DFT results

[r2SCAN+rVV10] Ti5V3C2N2 (No. 8), (010) face, film 6.8 angstroms in thickness (remark: doubtful: differences from other cells or methods may come from unequal k-meshes, smearings or other settings): largest local magnetic moment (spin contribution) = 1.064 Bohr magnetons